Formula & Space group & Case & Functional & Remark & Result \\
\hline
amorphous In-Ga-Zn oxide (In:Ga:Zn = 1:2:1) & - & Ga atom (bonded to 3 O; to 4 O without the defect; 2.36 Å from the defect) at an O vacancy holding one H (charge +1; as H on metal; the missing O was bonded to 1 In and 2 Ga; nearest metals Ga at 1.9 Å, In at 2.1 Å, Ga at 2.4 Å, Zn at 2.8 Å and In at 3.6 Å) & LAK on r2SCAN geometries & such values missed their lab check; a learned potential made the glass & ⁷¹Ga NMR quadrupolar coupling parameter C_Q 64.1 MHz \\
Ru & P6$_3$/mmc, #194 & ordered substitutional alloy with Cd occupying 1/16 of the Ru sites, neutral Ru$_{15}$Cd supercell, space group P$\bar{6}$m2, uniaxial tension along [0001], all other stress components relaxed & DFT (r2SCAN) & run without spin, though a magnetic state lies lower at the highest stress & dilatation at 15% applied strain in tension 8.6 %; dilatation at 17.5% applied strain in tension 10.1 % \\
amorphous indium gallium zinc oxide with an atomic ratio of In:Ga:Zn = 2:1:2 & - & O atom (bonded to 3 In and 1 Ga; 3.10 Å from the defect) at an O vacancy holding one H (charge +1; as H on metal; the missing O was bonded to 2 In and 1 Ga; nearest metals In at 2.0 Å, Ga at 2.0 Å, In at 2.1 Å, Ga at 3.2 Å and Zn at 3.6 Å) & DFT (r2SCAN) & such values missed their lab check; a learned potential made the glass; includes a lasting rearrangement of the glass & ¹⁷O NMR quadrupolar coupling parameter C_Q 2.81 MHz; EFG asymmetry parameter η 0.48 \\
hydroxylated m-HfO$_2$($\bar{1}$11) with 2.3 terminal and 2.3 bridging OH groups per nm² & - & band of the O-H stretch of hydrogen-bonded OH bonded to two Hf (the 2nd highest in wavenumber of 3 such; one mode per cell) at the reacting site after the step O-H* + TiCl4 → O-TiCl3* + HCl, computational cell 1.3 nm² in area & DFT (PBEsol) & such values missed their lab check in r2SCAN+rVV10; the product may have lower forms & band position (harmonic approximation) 2791 cm⁻¹ \\
the reaction Al(CH3CH(CH2)CH3)2(EtCp)* → Al(CH3CH(CH2)CH3)(EtCp)* + CH3CH(CH2)CH3* on Al/Ru-terminated RuAl(110) & - & - & r2SCAN+rVV10//rev-vdW-DF2 & this method puts whole depositions too far uphill; an adsorbate's ring lies on the surface, and has nearly left its metal; the slab's lower magnetic state isn't used & reaction energy for separately adsorbed reactants and products -0.25 eV \\
La$_2$Si$_2$O$_7$ in the amorphous state & - & one H2 molecule, lowest-energy interstitial site of one cell, centre 2.95 Å from the nearest pristine host atom, shortest contact with the host H···O 2.68 Å & r2SCAN on r2SCAN+rVV10 geometries & not checked against measurements; a learned potential made the glass & dissolution energy (referenced to the free gas, negative if favorable) -0.13 eV \\
initially bare Au(100), after adsorbing 11.9 S per nm² & - & reaction S(g) → S(surface), 1.34 nm² cell & rev-vdW-DF2//r2SCAN+rVV10 & r2SCAN+rVV10 missed its lab check; a rebuilt layer, which a real surface needn't reach & mean energy change of the reaction on going from zero to this coverage -3.38 eV \\
the aqueous cleavage of the Si-C bond of Si(OH)2-CH2 in the ring Si(OH)2CH2(SiH2CH2) (a cluster model of SiC or SiCO) by HF2⁻ & - & 3 further explicit waters, etchant at 1 mol/L, associative path & ωB97M-V/SMD//B3LYP-D4 & this method missed its lab check; the change with temperature is unreliable & Gibbs energy of activation at 80 °C taken as the largest increase from the reactants or any preceding minimum 87.0 kJ mol⁻¹; log10 of the per-bond transition state theory rate in s⁻¹ at 80 °C in 1 M etchant 0.0 \\
pristine (111) facet of Ir & - & ordered monolayer of the carboxylic acid C12H24O2 (R-COOH → RCOO* + ½ H2, R = undecyl), molecular coverage 5.24 nm⁻², 1 per periodic cell & BEEF-vdW on rev-vdW-DF2 geometries & not checked against measurements & Φ$_{bare}$ 5.72 eV \\
HfZrO$_4$ & Pc, #7 & substitutional titanium on the hafnium site paired with substitutional carbon on the oxygen site, polar orthorhombic phase, Hf and Zr in alternate (001) planes, charge -1, spin 1/2, on the O site with 2 Hf and 1 Zr at a mean 2.11 Å, about C1 symmetry, nucleus: O with 2 Zr at 2.03 to 2.15 Å and 1 Hf at 2.11 Å, 2.93 Å from the atom with the most spin & PBEsol on HSE06 geometries & this charge is never the stable one & ¹⁷O isotropic hyperfine coupling constant -7.72 MHz; uniaxial hyperfine constant b of the oxygen-17 nucleus (A∥ = a + 2b) -2.93 MHz; ¹⁷O nuclear quadrupole coupling e²Qq/h 1.42 MHz; site spin magnetisation (Voronoi-cell integration) 0.019 electrons \\
HfO$_2$/SiO$_2$ bilayer on (001)-oriented Si$_{0.75}$Ge$_{0.25}$ epitaxially strained to the Si lattice & - & added O atom (bonded to 1 Si at 1.59 Å and 1 Ge at 1.87 Å with an angle of 123°; 0.3 Å into the Si0.75Ge0.25 from the Si0.75Ge0.25/SiO2 interface at the channel's upper face) at a Si dangling bond (backed by one Ge, one O and one Si) with added O (charge +1; 0.2 Å into the Si0.75Ge0.25 from the Si0.75Ge0.25/SiO2 interface at the channel's upper face) in a stack & HSE06 ΔSCF & atoms' shifts narrowly missed their lab check; one small model of the interface; the alloy is an ordered stand-in; the defect has rebonded away from its first site; includes this model's interface dipole & ΔE$_B$(O 1s) relative to the average inside the defect-free amorphous SiO$_2$ on the upper channel surface -1.21 eV \\
one Mn interstitial in carbon-doped oxide (SiCOH) with one in four bridges being CH$_2$ & - & charge state q = 0, arithmetic mean over cells & DD-PBE0 on r2SCAN geometries & not checked against measurements; the glass is a bond-switching model; a lower path may be missing & ΔE‡ for 10 Å migration from the lowest-energy site 2.70 eV \\
amorphous indium zinc oxide with an atomic In:Zn ratio of 1:3 & - & O atom (bonded to 2 In and 1 Zn; 3.97 Å from the defect) at an O vacancy with one H 2.2 Å away (charge -1; as H on metal; the missing O was bonded to 1 In and 3 Zn; the metals nearest to the vacant site are Zn at 1.6 Å, In at 1.9 Å, Zn at 2.1 Å, Zn at 2.2 Å and Zn at 3.2 Å) & DFT (r2SCAN) & such values missed their lab check; a learned potential made the glass; the structure isn't a minimum in HSE06; it may ionize in a larger cell; metals trap two of the electrons, and in HSE06 such forms are almost never as stable as charge +1; the sign means little, as η is near 1 & ¹⁷O NMR quadrupolar coupling parameter C_Q 3.87 MHz; EFG asymmetry parameter η 0.91 \\
Mg,Ta co-doped antipolar orthorhombic Pbca Hf$_{0.5}$Zr$_{0.5}$O$_2$ with 3.12% Mg and 6.25% Ta on the cation sites & - & σ = 0, single SQS configuration, Zr$_{15}$Hf$_{14}$Ta$_2$MgO$_{64}$ & DFT (PBEsol) & not checked against measurements & shortest edge length of the pseudo-cubic unit cell 4.994 Å; b$_{pc}$ (a$_{pc}$ ≤ b$_{pc}$ ≤ c$_{pc}$) 5.050 Å; max(a$_{pc}$, b$_{pc}$, c$_{pc}$) 5.222 Å \\
amorphous indium gallium zinc oxide with an atomic ratio of In:Ga:Zn = 5:1:3 & - & O atom (neighbours Ga at 1.79 Å (which has 4 O), Zn at 1.94 Å (4 O), In at 2.23 Å (4 O); 3.48 Å from the defect) at an O vacancy holding one H (charge -1; as H on metal; the missing O was bonded to 2 In, 1 Ga and 1 Zn; nearest metals Ga at 1.8 Å, In at 2.1 Å, In at 2.2 Å, Zn at 2.2 Å and In at 3.5 Å) & r2SCAN ΔSCF & not checked against measurements; a learned potential made the glass; it may ionize in a larger cell; metals trap two of the electrons, and in HSE06 such forms are almost never as stable as charge +1; without the cell's charged background, about 0.2 eV higher per unit of positive charge & oxygen 1s core-level binding energy minus its mean value in the film without defects -0.33 eV \\
pristine (110) facet of W & - & ordered monolayer of the sulfonic acid C18H38O3S (R-SO3H → RSO3* + ½ H2, R = octadecyl) & optB88-vdW on rev-vdW-DF2 geometries & not checked against measurements; a small difference, which magnifies errors & reaction energy per additional molecule as coverage goes from 3.54 to 4.04 nm⁻² (negative if favourable) -4.6 eV; reaction energy per additional molecule as coverage goes from 4.04 to 4.72 nm⁻² (negative if favourable) -5.6 eV \\